Computed values

Calculations on N6Ti2Zn3Zr (space group P31m) with r2SCANh, of the electrons alone, at long wavelengths yield a birefringence Δn of 0.378 and a n of 2.946.

Calculations on the (311) surface of MnFe2Co (space group F-43m) with DFT (r2SCAN) yield a surface energy σ of 2.3 J m-2.

Calculations on Ba6BiIrPt (space group P312) with r2SCAN+rVV10 yield a formation energy per atom of -0.5 eV/atom.

Calculations on HfPd3Pt6Zr2 (space group P4/mmm) with DFT (r2SCAN) yield a formation energy per atom of -1.1 eV/atom.